Computed values

Compound & Space group & Theory & Result \\
\hline
monoclinic C$_{13}$H$_{7}$Cl$_{2}$FO$_{2}$ & P2$_{1}$ & r²SCAN+rVV10 & volume 11.2 Å³ per atom \\
PtRhO2 & R-3m & r2SCAN meta-GGA & formation enthalpy -0.71 eV atom⁻¹ \\
triclinic Ca$_{3}$Cu$_{6}$P$_{8}$O$_{32}$ & P1 & r2SCAN meta-GGA & computed band gap E$_{g}$ 0.00 eV \\
orthorhombic intermetallic ZrNb$_{5}$ & Cmmm & r2SCAN meta-GGA & zirconium 4d density of states at the Fermi energy per eV per zirconium atom 1.32; niobium 4d density of states at the Fermi energy per eV per niobium atom 1.28 \\
tetragonal Ag$_{2}$EuSrS$_{2}$F$_{2}$ & P4mm & r2SCAN meta-GGA & optical absorption per unit volume of a small spherical particle in water between 400 and 700 nm 2.5 μm²/μm³; optical absorption per unit volume of a small spherical particle in water between 700 and 1350 nm 1.8 μm²/μm³ \\
MgIrCuGa & F-43m & r2SCAN meta-GGA & DOS at the Fermi level (SOC included) 0.35 per eV per atom \\
monoclinic intermetallic ZrMnAu$_{6}$ & C2/m & r2SCAN meta-GGA & principal EFG component V$_{zz}$ at the Zr site 3.13 ×10²¹ V/m²; EFG asymmetry (Zr) 0.64; Zr quadrupolar coupling constant C$_{Q}$ (absolute value) 13.3 MHz; Zr NQR frequency ν$_{NQR}$ (highest line) 3.74 MHz; principal EFG component V$_{zz}$ at the Mn site 0.42 ×10²¹ V/m²; EFG asymmetry (Mn) 0.86 \\
orthorhombic cerium rhenium boride (CeReB$_{4}$) & Pbam & r2SCAN meta-GGA & occupation n_2p per B atom 2.4; occupied B 2p band center relative to the Fermi level -4.52 eV \\
LaCoSi2 & Cmcm & r2SCAN meta-GGA & plasma energy 2.63 eV; v$_{F}$,rms 3.21 ×10⁵ m/s; λ × ρ$_{0}$ 25.1 ×10⁻¹⁶ Ω m²; ħω_p,min 1.76 eV; maximum plasma frequency 3.24 eV; resistivity × MFP along the best axis 17.9 ×10⁻¹⁶ Ω m² \\
orthorhombic cesium plutonium chloride (CsPu$_{2}$Cl$_{7}$) & Cmmm & r²SCAN+rVV10 & volume 32.6 Å³ per atom \\
monoclinic cobalt indium titanium selenide (CoInTiSe$_{3}$) & P2$_{1}$/m & r2SCAN meta-GGA & ratio of bulk modulus to shear modulus 1.46; longitudinal sound velocity 3.18 km/s; sound velocity v$_{T}$ (shear mode) 1.90 km/s; Debye sound velocity v$_{D}$ 2.10 km/s; characteristic Debye temperature Θ 221 K; lower limit of lattice thermal conductivity 0.48 W m⁻¹ K⁻¹ \\
TiP3TeO12 & R3c & r2SCAN meta-GGA & occupation n_3d per Ti atom 1.9; occupied Ti 3d band center relative to the Fermi level -5.72 eV; occupation n_3p per P atom 1.0; occupied P 3p band center relative to the Fermi level -6.95 eV; occupation n_5s per Te atom 1.3; occupied Te 5s band center relative to the Fermi level -9.89 eV \\
tetragonal FeSr$_{2}$O$_{3}$S & P4/nmm & r2SCAN meta-GGA & D(E$_{F}$) 0.11 per eV per atom \\
tetragonal intermetallic CaPdSn$_{3}$ & I4mm & r2SCAN meta-GGA & calcium 3d density of states at the Fermi energy per eV per calcium atom 0.18; palladium 4d density of states at the Fermi energy per eV per palladium atom 0.14; tin 5s density of states at the Fermi energy per eV per tin atom 0.045; tin 5p density of states at the Fermi energy per eV per tin atom 0.30 \\
orthorhombic intermetallic Au$_{2}$InSn$_{3}$ & Ibam & r2SCAN meta-GGA & volume 25.9 Å³ per atom \\
triclinic calcium lanthanum chromium oxide (CaLa$_{2}$CrO$_{6}$) & P$\bar{1}$ & r²SCAN+U & bulk elastic modulus 145 GPa \\
monoclinic Ba$_{2}$KP$_{5}$O$_{15}$ & Pc & r2SCAN meta-GGA & ratio of bulk modulus to shear modulus 2.08; longitudinal sound velocity 4.48 km/s; sound velocity v$_{T}$ (shear mode) 2.43 km/s; Debye sound velocity v$_{D}$ 2.71 km/s; characteristic Debye temperature Θ 328 K; lower limit of lattice thermal conductivity 0.86 W m⁻¹ K⁻¹ \\
rhombohedral intermetallic Ba$_{2}$Mg$_{12}$Zn$_{5}$ & R$\bar{3}$m & r2SCAN meta-GGA & resistivity–mean free path product along the worst axis 22.7 ×10⁻¹⁶ Ω m² \\
La2Pd4CuSb3 & P-4m2 & r2SCAN meta-GGA & optical absorption per unit volume of a small spherical particle in water between 400 and 700 nm 19 μm²/μm³; optical absorption per unit volume of a small spherical particle in water between 700 and 1350 nm 8.0 μm²/μm³ \\
orthorhombic rubidium thallium aluminum antimonide (Rb$_{2}$TlAlSb$_{2}$) & Ibam & r²SCAN with spin–orbit coupling & energy separation of the spin-split valence bands 0.00 meV; k-linear spin-splitting coefficient of the valence band 0.00 eV Å; spin-orbit-induced spin splitting in the conduction band 0.00 meV; k-linear conduction-band spin-splitting coefficient 0.00 eV Å \\
tetragonal WRb$_{2}$Br$_{2}$F$_{4}$ & I4/mmm & r²SCAN+U+rVV10 & occupation n_4p per Rb atom 6.0; occupied Rb 4p band center relative to the valence band maximum -10.01 eV; occupation n_5d per W atom 3.5; occupied W 5d band center relative to the valence band maximum -3.67 eV; occupation n_4p per Br atom 5.5; occupied Br 4p band center relative to the valence band maximum -2.02 eV \\
orthorhombic vanadium tungsten silicide (V$_{3}$W$_{2}$Si$_{3}$) & Ibam & r2SCAN meta-GGA & formation enthalpy -0.48 eV atom⁻¹ \\
NaTl2AlBr6 & P-3m1 & r²SCAN+rVV10 & computed minimum direct energy gap 3.72 eV; computed E$_{g}$ (with SOC) 3.62 eV \\
monoclinic intermetallic Sr$_{5}$Ag$_{5}$Zn$_{2}$ & C2/m & r2SCAN meta-GGA & average Sr Bader charge 1.32 e; average Ag Bader charge -1.13 e; average Zn Bader charge -0.48 e \\